Simulation summary

Crystal & Case & Method & Remark & ²⁷Al Fermi contact coupling A_iso [MHz] & b(²⁷Al) = (A∥ − A_iso)/2 [MHz] \\
\hline
AlN & complex of Ca on the Al site and a N vacancy (Ca_Al–V_N), charge -1, spin 1/2, about C1 symmetry, nucleus: Al with 4 N at 1.89 to 1.91 Å, 3.02 Å from the atom with the most spin & PBEsol on HSE06 geometries & the isotropic part lacks core polarization & 14.4 & 1.20 \\
α-Al2O3 & complex of Zn on the Al site and an O vacancy (Zn_Al–V_O), charge 0, spin 1/2, about C1 symmetry, nucleus: Al with 5 O at 1.80 to 1.96 Å, 3.33 Å from the atom with the most spin & DD-PBE0 on HSE06 geometries & the isotropic part lacks core polarization & 29.5 & 5.98 \\